Compound  Symmetry  System  Theory  Remark  Result
monoclinic NiP2  C2/c  (001) surface, 9.7 Å film  HSE06  -  vacuum work function 5.11 eV
D019 ZrNi3  -  Pt replacing Ni (Pt(Ni)), 1 in 18  PBEsol  -  near-Fermi-level density of states (DOS, window half-width ≈ 0.4 eV) 0.356 states/eV per atom
Sn5SSe4(11-20) surface  R-3m, rhombohedral  4.2 Å film  PBEsol  -  CBM depth below vacuum 3.64 eV
indium gallium aluminum antimonide InGaAlSb3  P3m1, trigonal  (11-20)-oriented surface, 8.9 Å film  HSE06  -  CBM depth below vacuum 3.79 eV
scandium indium nitride ScInN2  P4/mmm, tetragonal  (110)-oriented surface, 4.6 Å film  r2SCAN+SOC  -  CBM depth below vacuum 3.70 eV
indium aluminum arsenide In2AlAs3  Cm, monoclinic  neutral In vacancy (V(In)), 30-atom cell  HSE06  doubtful: the k-mesh, or the interpolation on it, may be too coarse  calculated largest spacing between adjacent energy levels near the Fermi level 0.278 eV; calculated E_LUMO − E_HOMO 0.113 eV; total magnetic moment per cell 3 Bohr magnetons; highest spin magnetic moment among all atomic sites 0.317 Bohr magnetons
cadmium mercury telluride CdHg3Te4  Pmm2, orthorhombic  Ga replacing Hg (Ga(Hg)) (site 1 of 4), 1 in 12  r²SCAN  -  a-axis length 4.625 Å; lattice parameter b 18.81 Å; unit-cell edge length c 6.512 Å; average distance from the dopant site to its 4 nearest neighbors 2.694 Å; ΔV/V (per-atom volumes) -0.319 %
vanadium nitride VN  P63/mmc, hexagonal  (10-10)-oriented surface, 4.8 Å film  PBE  -  E_surf 2.05 J/m²
GeSb2Se4  R3m, rhombohedral  nanosheet, 1 layer  r2SCAN+rVV10  doubtful  ionisation energy 4.94 eV
Ge3Si3N8  Imm2, orthorhombic  Sb replacing Si (Sb(Si)) (6-fold site), 1 in 6  PET-OMat-S+D3(BJ) (machine-learned potential)  -  energy of substitution 4.71 eV
Heusler Co2FeSi  -  neutral Fe antisite on the Co site (Fe(Co)), 32-atom cell  PBEsol  -  average nearest-neighbor outward relaxation at the defect site -0.011 Å; maximum change in position of a host atom 0.016 Å
thorium tungsten boride ThWB4  Cmmm, orthorhombic  Fe replacing W (Fe(W)), 1 in 4  PBEsol  -  near-Fermi-level density of states (DOS, window half-width ≈ 0.4 eV) 0.355 states/eV per atom; spin polarization near EF 4.53 %; total magnetic moment per cell 2.495 Bohr magnetons; highest spin magnetic moment among all atomic sites 1.783 Bohr magnetons
MgPb intermetallic  Pmma, orthorhombic  (100)-oriented surface, 13.3 Å film  PBEsol  -  vacuum work function 3.83 eV
wurtzite GaN  P63mc  neutral H interstitial, under +1% of biaxial strain in the (0001) plane, 36-atom cell, N-rich  PBE+D3  doubtful: it includes the strain energy of another functional's geometry  formation enthalpy 2.98 eV
Ge2SiN4  I-42d, tetragonal  In replacing Si (In(Si)), 1 in 4  PBE  -  total magnetic moment per cell 0.999 Bohr magnetons; highest spin magnetic moment among all atomic sites 0.080 Bohr magnetons
rocksalt ZrN(110) surface  Fm-3m, cubic  8.1 Å film  optB88-vdW  -  near-Fermi-level density of states (DOS, window half-width ≈ 0.2 eV) 0.553 states/eV per atom